crystal & case & method & remark & E$_{coads}$ of both molecules before reaction, negative = bound [eV] & reaction energy after desorption of the gaseous product, relative to the separated reactants [eV] & reaction energy ΔE, separated reactants → adsorbed products (before desorption) [eV] & total desorption energy of the two gaseous products [eV] \\
\hline
low-cristobalite SiO$_{2}$(101) with 4.9 single silanol groups per square nanometre & reaction O-Mn(EtCp)* + H2O + H2O → O-Mn(OH)* + EtCpH + H2O (co-reactant's ligand exchange; following O-H* + Mn(EtCp)2 → O-Mn(EtCp)* + EtCpH; the grafted Mn is bonded to one O and one OH of the surface), 1.63 nm² surface cell & HSE06-D3(BJ)//r2SCAN+rVV10 & not checked against measurements & -1.67 & 0.32 & -1.50 & 1.82 \\